Calculated properties

According to HSE06, FrCrF6 (R-3m) (alternating spin-up and spin-down (0001) planes) has a theoretical band-gap energy of 2.85 eV.

At the HSE06 level, ZnMn2TiO6 (R3) (-1.5% biaxial strain in the (0001) plane) shows a theoretical band-gap energy of 2.66 eV.

At the LDA level, NaBeAs (P4/nmm) shows a theoretical band-gap energy of 1.25 eV.

According to MN12-SX, ordered YAgSe0.75S0.25Te (Pm) (sheared by +3.6% between the [001] and [010] axes) has a theoretical band-gap energy of 2.26 eV.